Computed values

| compound | system | functional | remark | per-bond log10 TST rate (rate in s⁻¹) for 1 M etchant at T = 80 °C |
|---|---|---|---|---|
| Si-Si cleavage reaction between F⁻(aq) and the SiH2(SiH3)-SiH3 cluster model of silicon | 2 extra explicit H2O, [etchant] = 1 M, associative pathway | r2SCAN-D4/SMD//B3LYP-D4 | this method missed its lab check; the change with temperature is unreliable; rough, as its top isn't a saddle | -1.6 |